C$_{3}$H$_{6}$N$_{7}$NaO$_{2}$(11$\bar{2}$) surface [C2/c, no. 15] (top layer half a layer of Na$_{2}$H$_{6}$, then CH$_{2}$NO$_{2}$) was studied in r2SCAN+rVV10, where its vertical relaxation of surface sodium (negative towards the centre of the slab) equals -0.90 Å.

CaGa(001) surface [Cmcm, no. 63] (top layer CaGa, then CaGa) was studied in DFT (r2SCAN), where its vertical relaxation of surface calcium (negative towards the centre of the slab) equals 0.08 Å and its vertical relaxation of surface gallium (negative towards the centre of the slab) equals -0.07 Å.

MoCoP(210) surface [Pnma, no. 62] (top layer P, then Mo) was studied in DFT (r2SCAN), where its vertical relaxation of surface phosphorus (negative towards the centre of the slab) equals 0.01 Å.

C$_{18}$H$_{12}$Dy$_{2}$O$_{14}$(110) surface [P$\bar{1}$, no. 2] (top layer H (out of HO), then O (out of HO), half a layer of H, H (out of HO), O (out of HO) and 2 C) was studied in r2SCAN+rVV10, where its vertical relaxation of surface hydrogen (negative towards the centre of the slab) equals -0.17 Å.

Within DFT (r2SCAN), Ca$_{3}$SiO(121) surface [Imma, no. 74] (top layer 2 Ca, then Ca) (remark: The ionisation energy lies outside the usual range, so it may be wrong) is found to have a vertical relaxation of surface calcium (negative towards the centre of the slab) of -0.31 Å.

The (111) surface of Dy2O3 [Ia-3] (ending in 3 O over 3 O and 3 O) was studied in DFT (r2SCAN), where its vertical relaxation of surface oxygen (negative towards the centre of the slab) equals -0.08 Å.

Within DFT (r2SCAN), the (10-14) surface of ilmenite CdSnO3 [R-3] (ending in O over 2 O) is found to have a vertical relaxation of surface oxygen (negative towards the centre of the slab) of -0.05 Å.

Within DFT (r2SCAN), MoSi2-type Ti$_{2}$Pd(101) surface [I4/mmm, no. 139] (top layer Ti, then Pd) is found to have a vertical relaxation of surface titanium (negative towards the centre of the slab) of -0.17 Å.

HoHSe(11$\bar{2}$2) surface [P$\bar{6}$m2, no. 187] (top layer HoHSe, then HoHSe) was studied in DFT (r2SCAN), where its vertical relaxation of surface hydrogen (negative towards the centre of the slab) equals -0.06 Å, its vertical relaxation of surface holmium (negative towards the centre of the slab) equals -0.23 Å and its vertical relaxation of surface selenium (negative towards the centre of the slab) equals 0.09 Å.

Ca$_{2}$MnVO$_{6}$(12$\bar{1}$) surface [P2$_{1}$/m, no. 11] (top layer half a layer of O, then half a layer of O and O) was studied in r2SCAN+U, where its vertical relaxation of surface oxygen (negative towards the centre of the slab) equals -0.14 Å.

The (100) surface of NaIn [Fd-3m] (ending in NaIn over NaIn) was studied in DFT (r2SCAN), where its vertical relaxation of surface sodium (negative towards the centre of the slab) equals 0.59 Å and its vertical relaxation of surface indium (negative towards the centre of the slab) equals 0.02 Å.

C$_{5}$H$_{9}$Cl$_{5}$MoNO$_{2}$(001) surface [P2$_{1}$, no. 4] (top layer Cl (out of HCl), then H (out of HCl) and C) was studied in r2SCAN+rVV10, where its vertical relaxation of surface chlorine (negative towards the centre of the slab) equals -0.02 Å.

Within DFT (r2SCAN), Ir$_{4}$Ge$_{5}$(001) surface [P$\bar{4}$c2, no. 116] (top layer half a layer of IrGe$_{2}$, then Ir) is found to have a vertical relaxation of surface germanium (negative towards the centre of the slab) of -0.06 Å and a vertical relaxation of surface iridium (negative towards the centre of the slab) of -0.22 Å.

Within r2SCAN+U, the (100) surface of Mn2Si(P2O7)2 [C2/c] (ending in Mn over O) is found to have a vertical relaxation of surface manganese (negative towards the centre of the slab) of -0.89 Å.

Within r2SCAN+rVV10, BaMn$_{2}$Bi$_{2}$(103) surface [I4/mmm, no. 139] (top layer Mn, then Bi) is found to have a vertical relaxation of surface manganese (negative towards the centre of the slab) of -0.36 Å.

The (100) surface of Tl2Cu(SeO4)2·6H2O [P21/c] (ending in 2 O over Tl) was studied in DFT (r2SCAN), where its vertical relaxation of surface oxygen (negative towards the centre of the slab) equals -0.16 Å.

The (100) surface of BaSnSb2 [I4/mcm] (ending in Sb over BaSn) was studied in r2SCAN+rVV10, where its vertical relaxation of surface antimony (negative towards the centre of the slab) equals 0.05 Å.

Ca$_{2}$MnPt$_{3}$(0001) surface [R$\bar{3}$m, no. 166] (top layer half a layer of Mn, then Ca) was studied in DFT (r2SCAN), where its vertical relaxation of surface manganese (negative towards the centre of the slab) equals -0.15 Å.

Within DFT (r2SCAN), Yb$_{2}$Pb(10$\bar{1}$0) surface [P6$_{3}$/mmc, no. 194] (top layer half a layer of Yb, then YbPb) is found to have a vertical relaxation of surface ytterbium (negative towards the centre of the slab) of -0.35 Å.

Gd$_{3}$(BO$_{3}$)S$_{3}$(001) surface [P$\bar{1}$, no. 2] (top layer S, then S and Gd) was studied in DFT (r2SCAN), where its vertical relaxation of surface sulfur (negative towards the centre of the slab) equals 0.05 Å.

Within DFT (r2SCAN), YNiP(10$\bar{1}$0) surface [P6$_{3}$/mmc, no. 194] (top layer 0.5 Y (out of 2 Y), then Ni (out of NiP), P (out of NiP), 1.5 Y (out of 2 Y) and NiP) is found to have a vertical relaxation of surface yttrium (negative towards the centre of the slab) of -0.35 Å.

Within DFT (r2SCAN), a (100)-oriented surface of urusovite (CuAlO(AsO$_{4}$)) (top layer Cu, then O) is found to have a vertical relaxation of surface copper (negative towards the centre of the slab) of -1.08 Å.

Within DFT (r2SCAN), MgZn$_{4}$S$_{5}$(11$\bar{2}$0) surface [P3m1, no. 156] (top layer MgZn$_{4}$S$_{5}$, then MgZn$_{4}$S$_{5}$) is found to have a vertical relaxation of surface magnesium (negative towards the centre of the slab) of -0.11 Å.

Within DFT (r2SCAN), Ca$_{3}$Si$_{2}$P$_{4}$(100) surface [P2$_{1}$/c, no. 14] (top layer Ca (out of CaSi), then half a layer of P, Si, 2 Ca, Si (out of CaSi) and P) is found to have a vertical relaxation of surface calcium (negative towards the centre of the slab) of -0.52 Å.